compound; symmetry; functional; result
Y6Al2SiS14; P3; r2SCAN meta-GGA; "average volume of yttrium atoms by Bader partitioning 14.5 Å^3; average volume of aluminum atoms by Bader partitioning 4.7 Å^3; average volume of silicon atoms by Bader partitioning 5.4 Å^3; average volume of sulfur atoms by Bader partitioning 27.2 Å^3"
ZrMoC2; R-3m; r2SCAN meta-GGA; formation energy -0.49 eV atom⁻¹
MgCd5Cl12; C2/m; r²SCAN+rVV10; "electric field gradient Vzz at Mg 0.24 ×10²¹ V/m²; ηQ(Mg) 0.00; magnitude of the Mg quadrupole coupling constant 1.15 MHz; maximum magnesium nuclear quadrupole resonance (NQR) frequency 0.345 MHz"
La4COS2; P2/m; r2SCAN meta-GGA; "average net Bader charge per La atom 1.62 e; average net Bader charge per C atom -2.09 e; average net Bader charge per O atom -1.48 e; average net Bader charge per S atom -1.46 e"
Ag3SeF2; Immm; r2SCAN meta-GGA; "daylight transmittance of a 10 nm film 70 %; bandwidth of hyperbolic dispersion 1.66 eV; mean imaginary dielectric constant ε₂ due to interband transitions at wavelengths of 800 to 2500 nm 2.5"
ZrTiZnIn; P4mm; r2SCAN meta-GGA; "ε″ (interband, 0.5 eV) 50; ε″ (interband, 0.75 eV) 43; ε″ (interband, 1 eV) 34; ε″ (interband, 1.25 eV) 26; ε″ (interband, 1.5 eV) 21; ε″ (interband, 2 eV) 16"
Na3B3O4(OH)4; Cc; HSE06 hybrid DFT; calculated bandgap energy 6.67 eV
Ca3Hf2TiAs6; C2/m; r2SCAN meta-GGA; "average volume of calcium atoms by Bader partitioning 13.6 Å^3; average volume of hafnium atoms by Bader partitioning 14.2 Å^3; average volume of titanium atoms by Bader partitioning 10.9 Å^3; average volume of arsenic atoms by Bader partitioning 31.2 Å^3"